First-principles data

Crystal  Symmetry  System  Functional  Result
MgO3Si ilmenite  -  (0001) surface plane, 9.2 Å slab  DFT (PBE)  electron affinity 1.17 eV
α-CrO4Sr2  I4/mmm  Al substituting for Cr (Al_Cr), 1 of 5 replaced  DFT (PBEsol)  electronic density of states near the Fermi level (within about 0.4 eV) 0.315 states/eV per atom; degree of spin polarisation around EF 94.63 %; total spin moment per cell 6.998 Bohr magnetons; largest local spin magnetic moment μ_spin 1.326 Bohr magnetons